DFT results

1. K4Te2(CO3) (No. 59): r2SCAN meta-GGA E_f -1.45 eV atom⁻¹
2. RbOH (R3m): HSE06 hybrid DFT theoretical direct band gap 5.08 eV
3. IrPSe (No. 198): HSE06+D3 volume 15.7 Å3/atom
4. Sc9Pt4Ge (P63/mmc): r2SCAN meta-GGA density ρ 7.55 g cm⁻³, ΔE vs. competing phases 123 meV/atom, cohesive energy per atom 5.42 eV atom⁻¹, DOS(EF) 0.58 per eV per atom
5. Ca2Pd2Ge (No. 43): r2SCAN meta-GGA E_f -0.82 eV atom⁻¹
6. ZrCl (No. 164): DFT-LDA density ρ 5.04 g cm⁻³, DOS(EF) 0.68 per eV per atom
7. Mn2Co5Sb (No. 141): r2SCAN meta-GGA density ρ 8.68 g cm⁻³, cohesive energy per atom 4.18 eV atom⁻¹, DOS(EF) 0.45 per eV per atom
8. Cs2PoBr6 (No. 225): r2SCAN+rVV10 E_f -1.33 eV atom⁻¹